{"compound": "gallium vacancy near the interface of SiO2 with the two polar faces of GaN", "system": "GaN (0001) Ga-face against SiO2, interface 1, 5.9 Å into GaN, site bonded to 4 N", "method": "TASK", "remark": "one site in one model; the same calculation in HSE06 missed its lab check", "Fermi level position above the GaN VBM where the stable charge state changes between 0 and -1 [eV]": 0.59}
{"compound": "a Si dangling bond (backed by three N) with added Br near the interface of Si3N4 on the polar faces of GaN", "system": "1.0 Å into the amorphous Si3N4 from interface 2, the N face, (000-1), of GaN against Si3N4", "method": "HISS", "remark": "one site in one model; a lower structure may be missing; the defect moves or rebonds away from this site; the same calculation in HSE06 missed its lab check", "Fermi level position above the GaN VBM where the stable charge state changes between +1 and 0 [eV]": 2.08}
{"compound": "C_Ga near the Al2O3/GaN(0001) interface", "system": "3.3 Å inside GaN from interface 1, Al2O3/GaN on the (0001) Ga face", "method": "HISS", "remark": "one site in one model; a metastable level in HSE06; includes a wider rearrangement of the stack; involves a charge at which the stack's own anions bond to each other; an unsure charge correction; the same calculation in HSE06 missed its lab check", "Fermi level position above the GaN VBM where the stable charge state changes between +3 and +2 [eV]": 3.01}